bare WO$_{3}$(001) slab of the monoclinic polymorph, reaction AlMe3 → AlMe2* + Me* (dissociative adsorption), surface cell area 1.08 nm² by rev-vdW-DF2//r2SCAN+rVV10 (remark: not checked against measurements) -> E$_{rxn}$ (product vs. separated reactants) -0.40 eV
NiI* dissociation to Ni* and I* on the Al-terminated Ni$_{2}$Al$_{3}$(10$\bar{1}$1) surface by RPBE//rev-vdW-DF2 (remark: this method puts whole depositions too far uphill) -> ΔE$_{r}$ (each adsorbed species calculated separately) 0.24 eV
reaction CH* → C* + H* on Al-terminated D023-ZrAl3(110) by rev-vdW-DF2 (remark: not checked against measurements) -> ΔE$_{r}$ (each adsorbed species calculated separately) 0.66 eV
step SiH$_{4}$* + F* → SiH$_{3}$* + HF* on Rh(111) with a preadsorbed F coverage of 11.9 nm⁻², 1.01 nm² surface supercell by optB88-vdW//rev-vdW-DF2 (remark: not checked against measurements; it may split as it lands; an adsorbed state may be short-lived) -> ΔE$_{r}$ (each adsorbed species calculated separately) -1.67 eV
reaction Ru(CH3C(CH2)CC(CH2)CH3)(dmpd)* → Ru(dmpd)* + CH3C(CH2)CC(CH2)CH3* on Ru(10-11), dmpd: 2,4-dimethylpentadienyl by rev-vdW-DF2 (remark: this method puts whole depositions too far uphill; close to its periodic image, so may depend on the cell's size) -> ΔE$_{r}$ (each adsorbed species calculated separately) -0.66 eV
amorphous SiO2 with 4.1 OH per nm², reaction O-H* + O-Ni(iPr-amd)* → (O)2Ni* + HiPr-amd (later ligand exchange; following O-H* + Ni(iPr-amd)2 → O-Ni(iPr-amd)* + HiPr-amd; the grafted Ni is bonded to one O of the surface; iPr-amd = N,N'-diisopropylacetamidinato), 1.45 nm² cell by r2SCAN+rVV10 (remark: not checked against measurements; one patch of a glass that a learned potential made) -> reaction energy to the separated products at the best site found 2.01 eV
the reaction COOH* → CO* + OH* on Al/Cu-terminated θ-CuAl2(101) by r2SCAN+rVV10//rev-vdW-DF2 (remark: not checked against measurements) -> ΔE$_{r}$ (each adsorbed species calculated separately) -0.41 eV
*CH$_{3}$OH → *CH$_{2}$OH + *H on Ir(211) predosed with fluorine to 12.8 atoms nm⁻², 1.09 nm² surface supercell by r2SCAN+rVV10//rev-vdW-DF2 (remark: not checked against measurements) -> ΔE$_{r}$ (each adsorbed species calculated separately) 0.06 eV
Al(CH$_{3}$)$_{3}$* dissociating to Al(CH$_{3}$)$_{2}$* + CH$_{3}$* on Al/Ni-terminated NiAl(110) carrying 1.2 preadsorbed iPr-dad per square nanometre, 1.64 nm² cell, iPr-dad: 1,4-diisopropyl-1,4-diazabutadiene by r2SCAN+rVV10//rev-vdW-DF2 (remark: this method puts whole depositions too far uphill) -> ΔE$_{r}$ (each adsorbed species calculated separately) -0.31 eV
reaction (EtCp)* → cyclo[C(CHCH3)CHCHCHCH]* + H* on Ni/Si-terminated NiSi(010) (axes b < a < c) by r2SCAN+rVV10//rev-vdW-DF2 (remark: not checked against measurements) -> ΔE$_{r}$ (each adsorbed species calculated separately) -0.67 eV
the reaction NH3* → NH2* + H* on Mo(321) precovered with 7.2 Cl per nm², 1.11 nm² cell by rev-vdW-DF2 (remark: not checked against measurements) -> ΔE$_{r}$ (each adsorbed species calculated separately) -0.72 eV
amorphous InGaZnO$_{4}$ network, reaction Zn-O + H2 → Zn-H + H-O of one molecule with one Zn-O bond, single typical site, bond length 2.05 Å, first shell of target Zn: 5 O, of leaving O: 2 In and 2 Zn, angles to the bond at O: 94°, 101°, 118° by r2SCAN on r2SCAN+rVV10 geometries (remark: the same calculation in r2SCAN+rVV10 missed its lab check on reaction energies; a learned potential made the glass; other bonds change too; the search is unsure in glasses with a metal; reducing the cations instead may be far more favourable) -> energy of reaction from the separated gas molecule and glass, negative when energetically favored 1.38 eV